r²SCAN run on Zr6ON2 (Pnnm), (213) surface finished: work function = 3.15 eV
r²SCAN run on pseudowollastonite-type O3SiSr finished: lattice thermal conductivity in its best direction at 300 K by the Boltzmann equation in r2SCAN = 3.70 W/(m K)
r2SCAN+U run on O6Ti2W (P-31m) finished: largest atomic moment = 0.94 μB, magnetisation = 0.24 T, lead of parallel spins over the best other order = 2 meV per magnetic atom
r²SCAN run on (211)-oriented NbSi surface (Pnma) finished: work function = 4.18 eV
r2SCAN's bands fitted to HSE06's (with spin-orbit coupling) run on AgGaSeTe (I2_12_12_1) finished: band gap of the bands used, in HSE06 with spin-orbit coupling = 1.18 eV
the Bethe-Salpeter equation for an X-ray absorption spectrum (on r2SCAN's bands) run on O7Ta2Th (Imma) (remark: at one of O's 4 sites) finished: cross-section at the first peak of the O K edge by the Bethe-Salpeter equation = 1.83 Mb
Boltzmann equation in r2SCAN+rVV10 run on CuHg2AlTe4 (I-4), temperature: 300 finished: mean lattice thermal conductivity in r2SCAN with dispersion forces at 300 K = 1.18 W/(m K), lattice thermal conductivity in its worst direction at 300 K by the Boltzmann equation in r2SCAN = 1.13 W/(m K), ratio of the best direction's lattice thermal conductivity to the worst's at 300 K by the Boltzmann equation in r2SCAN = 1.13, mean width of the phonons, as a share of their frequency, at 300 K by the Boltzmann equation in r2SCAN = 4.30 %, share of the lattice thermal conductivity that is tunnelling between modes at 300 K by the Boltzmann equation in r2SCAN = 6.00 %
r²SCAN run on Fe5Ga3 (Cmmm) finished: bulk modulus = 145 GPa